Computed values

CaMg7Si8As16 (P1) / derived from HSE06, and from the study of doping limits (r²SCAN, against HSE06's band edges) / separation of the n-type and p-type Fermi-level pinning energies: 0.96 eV